DFT results

crystal  method  shortest C-Ir distance (adsorbate C, surface Ir) [Å]  shortest O-Ir distance (adsorbate O, surface Ir) [Å]  C–H bond distance in the adsorbate [Å]  length of the C–C bond in the adsorbed state [Å]  C–O bond distance in the adsorbate [Å]  O–H bond distance in the adsorbate [Å]
CH₃CHOH_ads on iridium (111)  rev-vdW-DF2  2.10  2.23  1.10  1.51  1.49  0.98